Calculated properties

CuBS2 [No. 176] / r2SCAN / total magnetic moment per atom: 0.00 μ_B/atom